Computed values

HfZrO4 (space group Pc), Sc on Hf's site next to a vacancy of O, polar orthorhombic phase, Hf and Zr in alternate (001) planes, charge +1, on the O site with 2 Hf at 2.04 to 2.13 Å and 1 Zr at 2.17 Å, atom: Hf with 6 O at 2.00 to 2.23 Å, 2.4 Å from the defect by r²SCAN ΔSCF (remark: such values missed their lab check, which had only other elements; the frozen core may make Hf's shifts 10 to 20% too large) -> core-level Hf 4f binding-energy shift (relative to the perfect crystal) 0.11 eV, initial-state part of the Hf 4f shift (relative to the perfect crystal) 0.08 eV, final-state (screening) part of the Hf 4f shift (relative to the perfect crystal) 0.03 eV
HfO2/SiO2/Si(001), Hf atom (bonded to 7 O at 2.07 to 2.30 Å; 4.0 Å into the amorphous HfO2 from the SiO2/HfO2 interface nearest the channel's upper face) in a stack by HSE06 ΔSCF (remark: atoms' shifts narrowly missed their lab check; one small model of the interface; a final state kept from drawing electrons into an empty level; the frozen core made Hf's shifts 21% too large in test molecules) -> core-level Hf 4f binding-energy shift (relative to the mean line inside the amorphous HfO2) 0.06 eV
a-HfO2 on a-SiO2, Hf atom (bonded to 7 O at 2.01 to 2.37 Å; 4.6 Å from the defect's centre; 0.3 Å into the amorphous HfO2 from the interface) at interstitial H (charge +1; 1.3 Å into the amorphous HfO2 from the interface) in a stack by HSE06 ΔSCF (remark: atoms' shifts narrowly missed their lab check; one small model of the interface; includes a wider rearrangement of the stack; the frozen core made Hf's shifts 21% too large in test molecules) -> core-level Hf 4f binding-energy shift (relative to the same atom without the defect) 0.31 eV
a-HfO2 on a-Al2O3, Hf atom (bonded to 1 H at 1.90 Å and 5 O at 2.04 to 2.16 Å; bonded to the added H; 1.5 Å into the amorphous HfO2 from the interface) at an O vacancy with added H (charge +1; 0.5 Å into the amorphous HfO2 from the interface) in a stack by r²SCAN ΔSCF on HSE06 geometries (remark: atoms' shifts narrowly missed their lab check; one small model of the interface; includes a wider rearrangement of the stack; atoms move off their sites; the frozen core made Hf's shifts 21% too large in test molecules) -> core-level Hf 4f binding-energy shift (relative to the same atom without the defect) -0.11 eV